Within B2GP-PLYP-D3(BJ)//ωB97X-D3(BJ), the gas-phase dissociative electron attachment e⁻ + Ti(NMe2)3(SMe) → Ti(NMe2)2(SMe)⁻ + NMe2 (remark: not checked against measurements) is found to have an Eth (thermochemical, 0 K) of 3.29 eV.

yttrium-doped InP (F-43m) with a dopant concentration of 3.1×10²⁰ atoms/cm³ (1.56% of the indium replaced) (periodic array of neutral dopants, at the undoped r2SCAN+rVV10 lattice, no spin-orbit coupling) was studied in TASK on r2SCAN geometries (remark: not checked against measurements), where its mean energy of the Y d level in the conduction band relative to the VBM equals 3.02 eV, its bottom of the Y d level in the conduction band, measured from the valence band maximum equals 2.78 eV, its E_top − E_VBM for the Y d level in the conduction band equals 3.08 eV, its degree of filling of the Y d-derived band lying in the conduction band equals 0.0 % and its Y character of the Y d level in the conduction band equals 38 %.

Within PBEsol on HSE06 geometries, the Va(Al)–Zr(Al) complex in aluminum nitride (charge +1, spin 3/2, about Cs symmetry, nucleus: Al with 4 N at 1.87 to 1.88 Å, 1.87 Å from the atom with the most spin, mean of 2 alike) (remark: the ground state is unsure; the sign means little, as η is near 1) is found to have a quadrupole coupling constant CQ(²⁷Al) of -2.60 MHz.

Within r2SCAN+rVV10, the reaction 1/2 O2(g) → O(surface) on O/Ag(100) with 6.0 O atoms nm⁻² adsorbed on the originally clean surface (1.33 nm² cell) (remark: this method missed its lab check) is found to have a mean differential reaction energy over the range from zero to this coverage of -0.85 eV and an average ΔE of reaction over the coverage range from 3.0 per nm² to the present coverage of -0.67 eV.

Within DD-r2SCAN, the Hᵢ defect in cubic boron arsenide (net spin 0 μB at charge +1 and 1 μB at charge 0) (remark: such values missed their lab check) is found to have a vertical emission energy for radiative electron capture at charge state +1 of 1.04 eV, a vertical photoionization energy for electron emission from charge state 0 of 1.50 eV, a vertical emission energy for radiative capture of a hole by the defect in charge state 0 of 0.38 eV and an E_opt (vertical), hole photoionization to the valence band from charge +1 of 0.84 eV.

Within RPBE//r2SCAN+rVV10, the reaction O-AlMeCl* + OH → O-AlCl(OH)* + Me (ligand's substitution by a radical; following O-H* + AlMe2Cl → O-AlMeCl* + CH4; the grafted Al is bonded to one O and one OH of the surface) on silanol-terminated SiO₂(101) in the α-cristobalite structure, αOH = 4.9 OH/nm² (single silanols only) (1.63 nm² cell) (remark: not checked against measurements; a barrierless path may exist; the saddle may be that of another motion; the surface has already gained unpaired spins) is found to have an Ea from the adsorbed state of 0.32 eV.

Within r²SCAN, an In atom (bonded to 5 O; 3.64 Å from the defect) at an O vacancy holding two H (charge +2; as one H on metal and a hydroxyl; the missing O was bonded to 3 In and 1 Zn; nearest metals Zn at 1.7 Å, In at 2.0 Å, In at 2.6 Å, In at 3.0 Å and In at 3.6 Å) in amorphous In-Zn oxide (In:Zn = 1:3) (remark: not checked against measurements; a learned potential made the glass; without the cell's charged background, about 0.2 eV higher per unit of positive charge; with the core hole its sign may differ) is found to have an initial-state ΔBE(In 1s) vs. the In mean in the defect-free film of -0.02 eV and a defect-induced initial-state shift in the In 1s binding energy of the same atom of 0.11 eV.

Within DD-RSH-CAM, the Re(Y) defect in YAG (YAG) is found to have a closest rhenium–oxygen distance, charge state -2 of 2.06 angstrom and a Re off-site displacement, q = -2 of 1.04 angstrom.

Within rev-vdW-DF2, the AlHF* → AlH* + F* step on Al-terminated D0₂₃-ZrAl₃(110) (remark: this method puts whole depositions too far uphill) is found to have a ΔrE for separately adsorbed species of 0.13 eV.

Within r2SCAN+rVV10, Sr adatom on a free-standing 1H-WS₂ monolayer with two neighbouring V_S2 column vacancies, top and bottom S missing in each (remark: this method missed its lab check) is found to have a binding energy at the most stable site, relative to the free atom (positive = bound) of 4.19 eV, a transition-state energy relative to the isolated atom, for passage through the sheet of 0.84 eV, an energy at the most stable site relative to bulk Sr of -2.21 eV, a transition-state energy for passing through the sheet, relative to bulk Sr of 2.82 eV, an energy at the most stable site relative to an adatom on the pristine sheet of -2.94 eV and a transition-state energy of through-layer migration, adatom on the pristine layer as reference of 2.10 eV.

CH₂OH on Ru(0001) with 1.3 cod nm⁻² preadsorbed (1.59 nm² cell, cod: 1,5-cyclooctadiene) was studied in rev-vdW-DF2, where its q_Bader(ads) equals -0.33 e, its Δφ on adsorption equals -0.16 eV and its largest harmonic frequency of the adsorbed species equals 3445 cm⁻¹.

One impact of a neutral 25 eV Ar atom on bare a-Al₂O₃ surface (incident along the normal, on a line that passes 0.79 Å from O 0.6 Å below the top and 0.88 Å from Al 1.2 Å below the top, slab at 0 K) was studied in RPBE on r2SCAN geometries (remark: not checked against measurements; one trajectory, not a mean; a learned potential made the glass), where its residual energy change ΔE (relaxed slab and departed species at rest minus unperturbed slab and free projectile) equals 1.91 eV.

the reaction CH3OH* → CH3O* + H* on Ir(111) precovered with 1.9 (EtCp) per nm² (1.61 nm² cell) was studied in harmonic transition-state theory on r2SCAN+rVV10//rev-vdW-DF2 (remark: the same calculation in rev-vdW-DF2 missed its lab check on clean surfaces' barriers), where its log10(k1/s⁻¹), forward step, T = 200 °C equals 6.9, its log10(k1/s⁻¹), forward step, T = 300 °C equals 7.7, its log10(k1/s⁻¹), forward step, T = 400 °C equals 8.3 and its log10(k_rev/s⁻¹) at 300 °C, per site at unit coverages equals 8.9.

Within r2SCAN molecular dynamics, the recoil ejection of HfF from the surface of rearranged form of amorphous HfO2 with F, then modified (O replaced by 2 F: 3.3 per nm²) (kick along the outward normal to the group HfF as a whole, which has 1 Hf-O and 5 Hf-F bonds to the surface and whose Hf lies 2.21 Å below the highest atom, 1.19 nm² cell at 0 K, one trajectory after a recoil of 15.31 eV) (remark: may be off, as the trajectory didn't conserve energy well; a learned potential made the glass) is found to have a HfF₅ exit angle relative to the normal as it clears the surface of 7 deg, a lateral KE of the ejected HfF₅ as it comes clear of 0.09 eV, an internal kinetic energy E_kin,int of HfF₅ on clearing the surface of 0.76 eV, a slab KE as the HfF₅ fragment clears the surface of 1.48 eV and a maximum atomic displacement in the slab as the HfF₅ clears the surface of 1.05 angstrom.

Within rev-vdW-DF2, the reaction CH2CCHC(CH2)O* → CH2CCHCCH2* + O* on Al/Cu-terminated η2-CuAl(001) (axes b < c < a) (remark: this method missed its lab check; a much lower path may exist) is found to have an intrinsic activation energy of the surface step, from the adsorbed reactant of 1.54 eV.

the aqueous cleavage of the Si-Ge bond of Si(OH)3-GeH3 (a cluster model of SiGe) by HF with H3O⁺ (3 further explicit waters, etchant at 1 mol/L, its parts already together, associative path) was studied in B3LYP-D4/C-PCM (remark: this method missed its lab check; ωB97M-V's barriers for Ge and SiGe are far above those from measured etch rates), where its Gibbs free energy at 25 °C of the upper point relative to the lower point (points taken from the ωB97M-V barrier) equals 88.0 kJ/mol.

AlH3(N(CH3)3) adsorbed on Al/Sc-terminated Al3Sc(111) precovered with 2.5 Me-amd per nm² (2.03 nm² cell, Me-amd: N,N'-dimethylacetamidinate) was studied in optB88-vdW//rev-vdW-DF2 (remark: the same calculation in rev-vdW-DF2 missed its lab check on clean surfaces; the layer rearranges into a higher form than its reference, and a lower one may exist; it may split as it lands; an adsorbed state may be short-lived; the clean surface's cell may differ in width), where its coverage-induced change in adsorption energy from the clean surface (positive if weaker) equals 0.25 eV.

Within rev-vdW-DF2, interstitial H in the subsurface of ferromagnetic Ni(100) (1.8 H atoms/nm², most stable site 2.15 to 4.3 Å deep) is found to have an E_abs(H) vs. ½ H₂(g) (exothermic if < 0) of 0.10 eV.

Within HSE, H interstitial in an amorphous In-Sn mixed oxide (In:Sn = 5:1 by moles of metal) (mean over 10 sites with 2 In around the site) (remark: a learned potential made the glass; probably too shallow; leaves out levels buried in the valence band) is found to have a filled Kohn-Sham defect level of H relative to the conduction band minimum (CBM) in the -1 charge state of -1.46 eV.

Within PBEsol ΔSCF on HSE06 geometries, a Ge atom (bonded to 3 Si at 2.41 to 2.53 Å and 1 Ge at 2.43 Å; 3.6 Å from the defect's centre; 6.5 Å into the Si0.75Ge0.25 from the other interface) at a Si vacancy (charge 0; 8.9 Å into the Si0.75Ge0.25 from the interface) in a stack of SiO₂/Si₀.₇₅Ge₀.₂₅(001) strained to Si (remark: atoms' shifts narrowly missed their lab check; one small model of the interface; the alloy is an ordered stand-in) is found to have an EB(Ge 2p) − ⟨EB⟩(Ge 2p inside defect-free Si₀.₇₅Ge₀.₂₅) of 0.00 eV, a Ge 2p initial-state shift with respect to the average binding energy in the interior of the Si₀.₇₅Ge₀.₂₅ without the defect of 0.07 eV and a Ge 2p final-state shift vs. the average peak position in the interior of the pristine Si₀.₇₅Ge₀.₂₅ of -0.07 eV.

Within HSE06 on r2SCAN geometries, a Ga atom (with a share of the trapped electrons; neighbours O at 1.86, 1.87 and 2.03 Å; nearest metal Ga at 2.60 Å; 2.44 Å from the defect) at interstitial H (charge -1; as a hydroxyl; nearest metals Ga at 2.4 Å, Ga at 2.4 Å, Ga at 2.5 Å, In at 2.6 Å and Ga at 2.8 Å) in amorphous In-Ga-Zn oxide (In:Ga:Zn = 1:4:1) (remark: such values missed their lab check; a learned potential made the glass; metals trap two of the electrons, and in HSE06 such forms are almost never as stable as charge +1; includes a lasting rearrangement of the glass) is found to have a ⁷¹Ga C_Q of 28.4 MHz and a ηQ of 0.54.

Within r2SCAN + T-matrix and Boltzmann transport, the Ti(Mg) defect in magnesium oxide (charge +1, 1 unpaired electron, no free-carrier scattering, 1e20 defects/cm³) (remark: this method missed its lab check on dopants that give free carriers; the defect's scattering is probably a little low; leaves out scattering by the defect's spin or reorientation) is found to have a mode-averaged phonon-defect scattering rate at ν = 2 THz of 0.13 ns⁻¹, a mode-averaged phonon-defect scattering rate at ν = 3 THz of 0.55 ns⁻¹, a mode-averaged phonon-defect scattering rate at ν = 4 THz of 1.7 ns⁻¹, a mode-averaged phonon-defect scattering rate at ν = 6 THz of 26 ns⁻¹, a mode-averaged phonon-defect scattering rate at ν = 8 THz of 57 ns⁻¹ and a mode-averaged phonon-defect scattering rate at ν = 12 THz of 110 ns⁻¹.

Within RPBE, Al₃Sc(111)/α-quartz SiO₂(0001) CSL heterointerface (O-terminated SiO₂) with interstitial H (one solute atom per 0.87 nm², matched at 3:4 surface cells, rotated by 30°, SiO2 strained by 1.7% and 1.7%) (remark: the same calculation in r2SCAN missed its lab check; an idealized interface, with no sites tried inside the SiO2; the partner has distorted; a lower structure may exist; on the faces it's nearly two separate defects; the conductor would break within itself first; the fracture surfaces are metastable; the bare oxygen-rich face may have a lower form) is found to have a Rice-Wang embrittlement energy per solute atom, signed negative for embrittlers and positive for cohesion enhancers, solute ending up on the Al₃Sc fracture surface of -0.24 eV.

Within HSE, the F(O) defect in cubic yttria (space group Ia-3, no. 206) (net spin 1 μB at charge 0 and 0 μB at charge -1, in a metastable form at charge -1) (remark: a lower electronic state was found; such values missed their lab check) is found to have an E_rel (q = 0, from the q = -1 geometry) of 0.91 eV, a mean number of phonons emitted (Huang–Rhys factor) on relaxing in charge state 0 from the charge -1 geometry of 22, an effective phonon energy at charge 0, 0/-1 configuration coordinate of 34 meV, an E_rel (q = -1, from the q = 0 geometry) of 0.74 eV, a mean number of phonons emitted (Huang–Rhys factor) on relaxing in charge state -1 from the charge 0 geometry of 18 and an effective phonon energy at charge -1, 0/-1 configuration coordinate of 32 meV.